Computed values

[PBE0-D3(BJ)] the gas-phase reaction Ag(hfac)(py) → Ag(hfac) + pyridine, hfac: hexafluoroacetylacetonato, py: pyridine: d(Ag-N) to the leaving ligand in the reactant = 2.142 Å, total WMBO to the leaving ligand = 0.32, relaxed force constant of the bond that breaks = 112 N/m, Q_Bader(L), L = leaving ligand, reactant geometry = 0.16 e, De to unrelaxed fragments = 137 kJ/mol